Formula  Symmetry  Case  Functional  Result  measured
Sr2Ca3O5  C2/m  -  r2SCAN meta-GGA  volumetric mass density 4.13 g/cm3; decomposition energy ΔEd (compound minus competing phases) 27 meV atom⁻¹; energy of cohesion 5.50 eV atom⁻¹  -
PoBr₃  P1̄  -  r²SCAN+rVV10  volumetric mass density 5.34 g/cm3; energy of cohesion 2.18 eV atom⁻¹  -
Mn₅Fe₅Si₆  Amm2  -  r2SCAN meta-GGA  volumetric mass density 6.24 g/cm3; decomposition energy ΔEd (compound minus competing phases) 10 meV atom⁻¹; energy of cohesion 4.56 eV atom⁻¹; density of states at the Fermi level 0.55 per eV per atom  -
NiO(OH)  Cm  -  r²SCAN+U  volumetric mass density 4.64 g/cm3  NiO(OH) (β): density 4.62 g/cm³ (powder, X-ray diffraction)
LaPd₆Si₃  P2₁/c  -  r2SCAN meta-GGA  volumetric mass density 8.64 g/cm3; decomposition energy ΔEd (compound minus competing phases) -12 meV atom⁻¹; energy of cohesion 5.08 eV atom⁻¹; density of states at the Fermi level 0.40 per eV per atom  -
GaCrGeS₅  P2/c  -  r²SCAN+rVV10  volumetric mass density 3.56 g/cm3; decomposition energy ΔEd (compound minus competing phases) 29 meV atom⁻¹; energy of cohesion 3.99 eV atom⁻¹  -
Ta₇B₂  Pmmm  -  r2SCAN meta-GGA  volumetric mass density 15.79 g/cm3; decomposition energy ΔEd (compound minus competing phases) 25 meV atom⁻¹; energy of cohesion 7.96 eV atom⁻¹; density of states at the Fermi level 0.71 per eV per atom  -
MnFe₂TcO₆  R3  -  r²SCAN+U  volumetric mass density 5.62 g/cm3; decomposition energy ΔEd (compound minus competing phases) 22 meV atom⁻¹  -
Mg₃GeO₅  P1̄  no spin  r²SCAN+U  volumetric mass density 4.20 g/cm3  -
Mn₂IrPd₂Cu  P4̄m2  -  r2SCAN meta-GGA  volumetric mass density 11.50 g/cm3; energy of cohesion 4.51 eV atom⁻¹; density of states at the Fermi level 0.534 per eV per atom  -
Sc2SnO4  P21/c  -  r²SCAN+rVV10  volumetric mass density 4.56 g/cm3; decomposition energy ΔEd (compound minus competing phases) 52 meV atom⁻¹; energy of cohesion 6.49 eV atom⁻¹  -
Ca₂Cu₅CoO₈  P4̄m2  -  r²SCAN+U  volumetric mass density 5.61 g/cm3; decomposition energy ΔEd (compound minus competing phases) 30 meV atom⁻¹  -
AlWO5  P21  -  r²SCAN+rVV10  volumetric mass density 6.41 g/cm3; decomposition energy ΔEd (compound minus competing phases) 47 meV atom⁻¹; energy of cohesion 6.26 eV atom⁻¹  -
BiRuO5  P-1  -  r²SCAN+rVV10  volumetric mass density 6.64 g/cm3; decomposition energy ΔEd (compound minus competing phases) 53 meV atom⁻¹; energy of cohesion 4.38 eV atom⁻¹; density of states at the Fermi level 0.20 per eV per atom  -
Pt2O3  Cmce  -  r2SCAN meta-GGA  volumetric mass density 12.89 g/cm3; decomposition energy ΔEd (compound minus competing phases) 15 meV atom⁻¹; energy of cohesion 4.55 eV atom⁻¹  -
MgTaN2  I41/amd  -  r2SCAN meta-GGA  volumetric mass density 9.53 g/cm3; energy of cohesion 6.10 eV atom⁻¹; density of states at the Fermi level 0.20 per eV per atom  -
Ca4HfAs4  C2/c  -  r2SCAN meta-GGA  volumetric mass density 4.94 g/cm3; decomposition energy ΔEd (compound minus competing phases) 19 meV atom⁻¹; energy of cohesion 4.26 eV atom⁻¹  -
FeHf₂ZrN₅  Pbam  -  r2SCAN meta-GGA  volumetric mass density 8.37 g/cm3; decomposition energy ΔEd (compound minus competing phases) 70 meV atom⁻¹; energy of cohesion 6.63 eV atom⁻¹; density of states at the Fermi level 0.18 per eV per atom  -
Ga₃S₄  C2/m  -  r²SCAN+rVV10  volumetric mass density 3.42 g/cm3; decomposition energy ΔEd (compound minus competing phases) 20 meV atom⁻¹; energy of cohesion 3.84 eV atom⁻¹  -
PdScTe3  P63/mmc  -  r²SCAN+rVV10  volumetric mass density 6.58 g/cm3; decomposition energy ΔEd (compound minus competing phases) 71 meV atom⁻¹; energy of cohesion 4.06 eV atom⁻¹; density of states at the Fermi level 0.44 per eV per atom  -
La₂Be₂ZrO₇  P4̄2₁m  -  r2SCAN meta-GGA  volumetric mass density 5.32 g/cm3; energy of cohesion 6.84 eV atom⁻¹  -
cubic CaZrF₆  -  -  SCAN  volumetric mass density 2.64 g/cm3  -
CaCoCrVSe6  C2/m  -  r2SCAN meta-GGA  volumetric mass density 4.83 g/cm3; decomposition energy ΔEd (compound minus competing phases) 75 meV atom⁻¹; energy of cohesion 3.97 eV atom⁻¹; density of states at the Fermi level 0.25 per eV per atom  -
RbFeMo2O8  P-3  -  r²SCAN+U  volumetric mass density 3.72 g/cm3; decomposition energy ΔEd (compound minus competing phases) -10 meV atom⁻¹  -